Calculated properties

Q: What does at 0 K, r2SCAN give for ScGaO3 (space group Pna21)?
A: The maximum clamped Pockels coefficient r^S is 1.00 pm/V, the maximum clamped electro-optic figure of merit n³r is 7.9 pm/V and the maximum clamped EO figure of merit n³r/ε$_{r}$ (ε$_{r}$ in the field direction) is 0.57 pm/V.

Task: estimate the at 0 K, r2SCAN result for Ga$_{2}$Te$_{3}$ (space group Cc, monoclinic).
Answer: maximum clamped Pockels coefficient r^S 14.64 pm/V, maximum clamped EO figure of merit n³r/ε$_{r}$ (ε$_{r}$ in the field direction) 32.34 pm/V and maximum clamped electro-optic figure of merit n³r 475.6 pm/V

Task: estimate the at 0 K, r2SCAN result for AgCuCdSiTe4 (space group I-4).
Answer: maximum clamped Pockels coefficient r^S 7.48 pm/V, maximum clamped EO figure of merit n³r/ε$_{r}$ (ε$_{r}$ in the field direction) 19.42 pm/V and maximum clamped electro-optic figure of merit n³r 232.8 pm/V

Task: estimate the at 0 K, r2SCAN result for AlSi$_{3}$C$_{3}$N (space group Pm, monoclinic).
Answer: maximum clamped Pockels coefficient r^S 0.87 pm/V, maximum clamped EO figure of merit n³r/ε$_{r}$ (ε$_{r}$ in the field direction) 1.22 pm/V and maximum clamped electro-optic figure of merit n³r 13.2 pm/V

Task: estimate the at 0 K, r2SCAN+rVV10 result for CdSHI (space group P6$_{3}$mc, hexagonal).
Answer: maximum clamped Pockels coefficient r^S 4.74 pm/V, largest n³r at constant strain 39.5 pm/V and n³r^S/ε in the optimum orientation (ε ∥ applied field) 6.87 pm/V

Task: estimate the at 0 K, r2SCAN result for AgScSeS (space group R3m).
Answer: maximum clamped Pockels coefficient r^S 2.57 pm/V, n³r^S/ε in the optimum orientation (ε ∥ applied field) 2.99 pm/V and largest n³r at constant strain 58.6 pm/V

Q: What does at 0 K, r2SCAN+rVV10 give for ScBO2Se (space group Cmc21)?
A: The maximum clamped Pockels coefficient r^S is 3.02 pm/V, the largest n³r at constant strain is 43.5 pm/V and the n³r^S/ε in the optimum orientation (ε ∥ applied field) is 2.77 pm/V.

Task: estimate the at 0 K, r2SCAN result for wurtzite AlN.
Answer: maximum clamped Pockels coefficient r^S 2.39 pm/V, n³r^S/ε in the optimum orientation (ε ∥ applied field) 2.37 pm/V and largest n³r at constant strain 21.5 pm/V

Q: What does at 0 K, r2SCAN+rVV10 give for Cs$_{2}$S$_{3}$ (space group Cmc2$_{1}$, orthorhombic)?
A: The maximum clamped Pockels coefficient r^S is 9.13 pm/V, the largest n³r at constant strain is 64.0 pm/V and the n³r^S/ε in the optimum orientation (ε ∥ applied field) is 9.859 pm/V.

Task: estimate the at 0 K, r2SCAN+rVV10 result for In$_{3}$ZnAsSe$_{4}$ (space group P1, triclinic).
Answer: maximum clamped Pockels coefficient r^S 4.61 pm/V, largest n³r at constant strain 95.0 pm/V and maximum clamped EO figure of merit n³r/ε$_{r}$ (ε$_{r}$ in the field direction) 8.62 pm/V

Q: What does at 0 K, r2SCAN+rVV10 give for Zn$_{2}$MgTe$_{3}$ (space group Cc, monoclinic)?
A: The maximum clamped Pockels coefficient r^S is 3.60 pm/V, the largest n³r at constant strain is 63.2 pm/V and the n³r^S/ε in the optimum orientation (ε ∥ applied field) is 6.83 pm/V.

Task: estimate the at 0 K, r2SCAN+rVV10 result for SbAs2S4 (space group P1).
Answer: maximum clamped Pockels coefficient r^S 23.07 pm/V, largest n³r at constant strain 737.6 pm/V and n³r^S/ε in the optimum orientation (ε ∥ applied field) 30.72 pm/V